Computed values

## AlN, Na migration by the interstitial mechanism, wurtzite, charge +1
HSE06 hybrid DFT results
remark: r2SCAN's barrier changed by +0.40 eV from the smaller supercell to the larger, so it may not be converged in the cell's size; r2SCAN's value in the smaller cell, where this and the later corrections are taken, differs from the larger cell's by 0.42 eV; this method missed its lab check
hopping barrier within the (0 0 1) plane: 1.34 eV

## V2Te3(20-1) slab (space group C2/m), Te termination above Te and Te
r²SCAN+rVV10 results
surface energy γ: 0.16 J/m^2

## TiW(010) slab (space group P21/m), TiW termination above TiW
r2SCAN meta-GGA results
surface energy γ: 2.57 J/m^2

## chalcopyrite Ga2AsP (space group I-42d), (110) surface, ending in Ga2AsP over Ga2AsP, from the bulk band edges
HSE06 hybrid DFT results
electron affinity χ: 3.44 eV

## Nb3.667V1.333Se4 (space group I4/m), substitutionally disordered alloy
r2SCAN meta-GGA results
mean absolute spin magnetic moment within Nb atomic spheres: 0.09 μ_B
mean absolute spin magnetic moment within V atomic spheres: 1.41 μ_B

## Lu5GaS9 (space group P-1), point defect v_Ga, growth conditions most conducive to defect formation
r²SCAN with HSE06 band edges results
remark: further charges may be stable
E_form (E_F at midgap): 2.49 eV

## β-Ga2O3 (space group C2/m), F on O's site next to interstitial O
HSE06 hybrid DFT results
remark: F_O–O_i(-1) has rearranged away from the named sites
M_tot (q = -1): 0 μ_B

## Heusler Co2TiGa(100) slab, 2 Co termination above TiGa and, on the other side, TiGa termination above 2 Co
r2SCAN meta-GGA results
averaged surface energy E_surf: 2.74 J/m^2
directionally averaged mean tensile surface stress f: 3.6 N/m

## chernovite-(Y) (YAsO4), point defect O_i
r²SCAN with HSE06 band edges results
ε(2+/+) − E_v: 0.29 eV
E_c − ε(2+/+): 5.82 eV
ε(+/0) − E_v: 1.34 eV
E_c − ε(+/0): 4.77 eV
ε(0/-) − E_v: 3.14 eV
E_c − ε(0/-): 2.97 eV

## 2H-WSe2, point defect F_Se
DD-RSH-CAM results
E_ZPL (electron capture, initial charge +1): 0.81 eV
E_rel (e⁻ capture at q = +1): 0.52 eV
mean phonon energy ħω for electron capture at q = +1: 19 meV
Huang–Rhys factor S (lower bound, electron capture, q = +1): 27.0
classical electron capture barrier for charge state +1: 0.04 eV

## Sr3Sn2O7 (space group Cmcm), point defect v_O, 4c lattice site at (0, 0.68, 0.25) in reduced coordinates
r²SCAN with HSE06 band edges results
remark: further charges may be stable; The perfect crystal gains by a distortion that a defect or a carrier set off in another calculation, so it is probably unstable at 0 K, and these numbers are for the undistorted form
no-phonon line energy for hole trapping by the defect in charge state 0: 2.83 eV
lattice reorganization energy λ (h⁺ capture, initial q = 0): 1.21 eV
mean phonon energy E_ph for capture of a hole by the 0 charge state: 46 meV
lower-bound estimate of the Huang–Rhys parameter S for hole trapping in charge state 0: 26.5
classical barrier for nonradiative hole capture in charge state 0: 0.54 eV
E_em (radiative h⁺ capture, initial charge 0): 1.62 eV

## Sc2V3O8 (space group P-1), (01-1) surface, ending in O over O and ScV
r²SCAN+U results
surface energy γ: 1.26 J/m^2

## Ba2ZnMoO6 (space group Fm-3m), F on O's site
r²SCAN with HSE06 band edges results
remark: further charges may be stable
emission FWHM at 300 K for hole capture in charge state 0: 0.63 eV

## La6BO6N3(010) slab (space group Cmcm), 2 O termination above LaN, from the bulk band edges
HSE06 hybrid DFT results
electron affinity χ: 2.76 eV

## BaSe2O5(011) slab (space group P21/c), a half layer of O termination above Se, O, O, Se, a half layer of O and O
r2SCAN meta-GGA results
surface energy γ: 0.30 J/m^2

## Ba6PtRu2O12Cl2(0001) slab (space group P-3m1), Cl termination above Ba, from the bulk band edges
r2SCAN meta-GGA results
VBM depth below vacuum: 4.47 eV

## Zn3P2S8 (space group P-4n2), point defect Cl_S, Wyckoff position 8i (0.03, 0.24, 0.37), at the chemical potential limit that most favours the defect
r²SCAN with HSE06 band edges results
remark: further charges may be stable
E_form at the VBM (q = +1): -0.25 eV
E_form at the VBM (q = 0): 1.50 eV
E_form at the VBM (q = -1): 3.21 eV

## BaLa2O4 (space group Pnma), O diffusing interstitially, ion charge: -2, path: the easiest
r²SCAN on a learned potential's paths results
activation energy for migration: 1.00 eV

## La0.5Sc0.5VO4 (space group I41/amd), substitutionally disordered alloy
HSE06 hybrid DFT results
calculated E_g (with SOC): 4.25 eV
calculated band-gap bowing: 0.53 eV

## U2Pt2In (space group P4/mbm), (110) surface, ending in half a plane of In over U
r2SCAN meta-GGA results
Δz of surface In (positive away from the slab center): -0.07 Å

## PtSnSe (space group Pca21), I on Se's site
HSE06 hybrid DFT results
remark: further charges may be stable
ε(+/0) − E_v: 0.64 eV
E_c − ε(+/0): 0.00 eV

## LiNdTi2O6(010) slab (space group Pmc21), 2 O termination above O and Li, from the bulk band edges
r2SCAN meta-GGA results
remark: 4f levels left out
electron affinity χ: 3.55 eV

## CuGeAsS (space group R3m), point defect C_As, growth conditions most conducive to defect formation
r²SCAN with HSE06 band edges results
E_form at the VBM (q = 0): 2.36 eV
E_form at the VBM (q = -1): 2.43 eV

## Pb2NbO2(SeO3)2Cl (space group P21), point defect O_Cl
r²SCAN with HSE06 band edges results
remark: further charges may be stable
E_ZPL (electron capture, initial charge 0): 2.17 eV
E_rel (e⁻ capture at q = 0): 1.19 eV
mean phonon energy ħω for electron capture at q = 0: 25 meV
Huang–Rhys factor S (lower bound, electron capture, q = 0): 47.9
classical electron capture barrier for charge state 0: 0.20 eV
peak photon energy emitted if electron capture by the 0 charge state is radiative: 0.97 eV